Simulation summary

Y3C (space group Immm), (010) surface; r2SCAN+D4; WF: 2.69 eV
sodium uranium molybdenum oxide Na6UMo4O18 (space group P-1); DFT-HSE06; calculated energy gap: 4.26 eV
thulium nickel silicide Tm3Ni6Si2 (space group Im-3m); DFT-r2SCAN; shear modulus: 80 GPa; Young's modulus (Y): 201 GPa
potassium dysprosium telluride KDyTe2 (space group R-3m); DFT-HSE06 (remark: 4f levels left out); calculated smallest direct gap: 2.98 eV; calculated band gap with SOC: 1.61 eV
La-Cu-Bi compound La5CuBi3 (space group P63/mcm), (10-12) surface; DFT-PBEsol; specific surface energy: 0.87 J m-2
Ni15ZnGe4 (space group P4/mmm), neutral Zn vacancy, Zn-rich; DFT-r2SCAN; ΔE_f: 2.48 eV
AuCu3-type PrSn3, H_i center; r2SCAN+rVV10 (remark: 4f moments left out); binding energy of a single interstitial H atom: -0.61 eV; relaxation volume Ω_rel of an interstitial hydrogen atom: 4.8 Å³; change in total magnetization of the cell upon insertion of one H atom: 0.00 Bohr magnetons
SrCa3La2Sb2O12 (space group P1); r2SCAN+rVV10; net magnetization: 0.00 μB/atom
strontium zinc antimonide Sr3Zn2Sb4 (space group C2/m); DFT-r2SCAN; compression modulus: 40 GPa
Sc7SbS5 (space group Cmcm), (130) surface; DFT-r2SCAN (remark: on (130), next to Sc); dissociation barrier of adsorbed NH3 (r2SCAN): 0.55 eV; NH3 dissociated-state energy with the fragments next to each other (r2SCAN meta-GGA): -2.14 eV; E_TS for NH3 dissociation in r2SCAN: -0.473 eV
neodymium indium aluminum antimonide NdIn3Al8Sb12 (space group P1); HSEsol; formation enthalpy: -0.26 eV/atom
Bi4Ta2O11 (space group P-1); the Bethe-Salpeter equation (on r2SCAN's bands); BSE binding energy of the lowest singlet exciton: 0.421 eV; energy separation from S_1 to the first bright excitonic state: 160 meV; energy difference ΔE between the first non-dark singlet state and the lowest singlet state: 76 meV; exciton singlet–triplet splitting: 49.0 meV
Sr-Pd compound SrPd (space group Cmcm), (010) surface, sites: 2; RPA, on RPBE's structures; RPA adsorption energy of H: -0.49 eV; RPA adsorption energy of CO: -0.65 eV; RPA adsorption energy of H relative to that of CO: 0.15 eV
indium gallium oxide InGa7O12 (space group P-1), Hg_In center; the study of a defect in DD-RSH-CAM (with r2SCAN's lattice and size correction); DD-RSH-CAM donor transition level below the conduction band minimum: 3.41 eV; E_A − E_VBM of the defect (DD-RSH-CAM): 2.26 eV; deepest defect level from the nearest band edge (DD-RSH-CAM): 2.26 eV
AgBSe2 (space group I-42d); DFT-r2SCAN; D_calc: 6.01 g/cc; energy relative to the most stable decomposition products: 54 meV/atom; atomization energy per atom: 3.66 eV/atom
lead titanium oxide PbTi2O6 (space group C2/m), (10-1) surface; band alignment (HSE06, as a correction to r2SCAN+rVV10) (remark: about 0.3 eV less on a face of like energy); HSE06 minimum band offset relative to rutile TiO2: -0.98 eV; HSE06 conduction band minimum of the most stable surface referenced to the rutile TiO2 CBM: -0.98 eV
Y16Al15SiO48 (120) (space group P-1); DFT-r2SCAN; specific surface energy: 1.50 J m-2
Ba8Nb7O24 (space group P-3m1), (0001) surface; DFT-r2SCAN; r²SCAN adsorption energy E_ads of molecularly adsorbed CH4: -0.14 eV
lead hafnium tin telluride Pb7HfSn8Te16 (space group C2/m), (130) surface; r2SCAN+rVV10 (remark: perhaps lowered by a distortion); specific surface energy: 0.40 J m-2
barium indium selenide BaIn2Se4 (space group Fddd), (001) surface; r2SCAN+rVV10; specific surface energy: 0.51 J m-2
Ni5B2 (space group C2/c), interstitial S; DFT-r2SCAN (remark: with one B atom pushed out of its site); relaxation volume Ω_rel of an interstitial sulfur atom: 14.1 Å³
ZrNbSi (space group Pnma); DFT-r2SCAN; formation enthalpy: -0.81 eV/atom
Ba15SnTe8O40 (space group P1); r2SCANh; calculated band gap with SOC: 3.68 eV; D_calc: 6.35 g/cc; energy relative to the most stable decomposition products: 63 meV/atom
Na3SbSe3 (space group P213); r2SCAN+rVV10; formation enthalpy: -0.99 eV/atom